First-principles data

HSE06 predicts that AgAlCu$_2$Te$_4$ (space group I$\bar{4}$2m) has a computed band gap E$_g$ of 0.0 eV.